First-principles data

crystal & system & functional & remark & ¹⁷O quadrupolar coupling constant C_Q [MHz] \\
\hline
low-density a-InGaZnO$_{4}$ model with ρ = 5.24 g·cm⁻³ & O atom (bonded to 3 In; to 3 In and 1 Zn without the defect; 3.31 Å from the defect) at an O vacancy holding one H (charge +1; as H on metal; the missing O was bonded to 2 Ga and 1 Zn; nearest metals Ga at 1.8 Å, Ga at 2.1 Å, Zn at 2.7 Å, In at 3.6 Å and In at 3.9 Å) & LAK on r2SCAN geometries & such values missed their lab check; a learned potential made the glass & 4.63 \\